Within TM, Nb substituting for Si in β-Y2Si2O7 [C2/m] (1 in 6) is found to have a computed widest DOS gap near the Fermi level E_F of 3.855 eV and a computed gap between the highest occupied and lowest unoccupied levels of 0.571 eV. The (11-20) surface of TlAsTe2 [R3m] (4.2 Å film) was studied in HSE06, where its conduction band minimum below the vacuum level equals 3.56 eV. The (100) facet of monoclinic RbMgMnCl6 [C2, #5] (9.8 Å slab) was studied in PBEsol, where its magnetization M equals 0.44 μ_B/atom. Within mTASK, an atomically thin sheet of trigonal Ge2Bi2S5 [P-3m1, #164] (1-layer) is found to have an E_vac − E_VBM of 5.64 eV. Within r²SCAN, the (10-10) facet of hexagonal U2Ni3Al [P63/mmc, #194] (4.5 Å slab) (remark: doubtful) is found to have a surface energy of 1.74 J/m². Within r2SCAN+rVV10, TaRu2In [P4/mmm] is found to have an E_f of -0.42 eV per atom. triclinic Sn3Ge3Cl16 [P1, #1] was studied in HSE06 (remark: doubtful: it includes the strain energy of another functional's geometry), where its mixing energy relative to Sn3Cl8 and Ge3Cl8 in the P21/c structure equals 6.912 meV atom⁻¹. Within PET-OMat-S+D3(BJ) (machine-learned potential), a sheet of Hf2ZrS4Se2 [Cm] (1 layer) is found to have a cleavage energy E_cl of 0.40 J/m². The (11-20) facet of trigonal RbCdInCl6 [P312, #149] (6.7 Å slab) was studied in r²SCAN, where its conduction band minimum below the vacuum level equals 3.89 eV. Within HISS, a Zr substitutional on Y (Zr_Y) in monoclinic YInGeS4 [P21, #4] (1 of 4 replaced) is found to have a computed gap between the highest occupied and lowest unoccupied levels of 1.357 eV, a net magnetic moment of the simulation cell (spin only) of 1 μ_B and a maximum local spin moment of 0.606 μ_B. tetragonal Cd4FeOSe4 [I-4, #82] was studied in PBEsol, where its B_0 equals 61 GPa. cubic KBaSb [F-43m, #216] was studied in r²SCAN (remark: doubtful), where its electron band mass equals 0.25 m₀. triclinic Sn5CdTe3Se3 [P1, #1] was studied in r²SCAN, where its E_f equals -0.36 eV per atom. The (11-20) facet of trigonal Hf2Ni4ZnGa [P-3m1, #164] (10.1 Å slab) was studied in HSE06, where its average DOS within approximately ±0.2 eV of the Fermi level equals 0.451 states/eV per atom. The (11-20) facet of trigonal CsPbBiCl6 [P312, #149] (7.3 Å slab) was studied in PBEsol+D3(BJ), where its conduction band minimum below the vacuum level equals 3.04 eV. A S substitutional on Se (S_Se) (site 2 of 3) in a sheet of Hf2PtSe3Te3 (1 of 9 replaced) was studied in HSE06, where its E_vac − E_VBM equals 5.26 eV.